First-principles data

Within PBEsol, RuMn3Ag2 (space group Pm, #6) is found to have a total magnetic moment per atom of 0.55 μB per atom.
Pt7Ni4 (space group P-1) was studied in vdW-DF-cx, where its total magnetic moment per atom equals 0.42 μB per atom.